Simulation summary

* bixbyite In2O3 (Ia-3), N on O's site next to a vacancy of In, charge 0, spin 1, on the In site with 6 O at a mean 2.19 Å, about C1 symmetry, nucleus: In with 5 O at 2.09 to 2.18 Å, 3.47 Å from the atom with the most spin: PBEsol on HSE06 geometries (remark: the isotropic part lacks core polarization) isotropic part of the ¹¹⁵In hyperfine interaction 25.3 MHz, ¹¹⁵In dipolar hyperfine coupling T (A∥ = A_iso + 2T) 3.81 MHz
* InP (indium phosphide), Si(In)–V(P) complex, charge +1, spin 1/2, about Cs symmetry, nucleus: In with 4 P at 2.54 to 2.60 Å, 4.02 Å from the atom with the most spin: DD-PBE0 on HSE06 geometries (remark: the isotropic part lacks core polarization) isotropic part of the ¹¹⁵In hyperfine interaction 160 MHz, ¹¹⁵In dipolar hyperfine coupling T (A∥ = A_iso + 2T) 13.4 MHz